First-principles data

CuCr$_2$O$_{12}$S$_2$ [P$\bar{1}$] / r2SCAN meta-GGA / crystal density: 3.22 g/cm³ / energy relative to competing phases: 30 meV atom⁻¹ / cohesive energy (E$_{coh}$): 4.50 eV per atom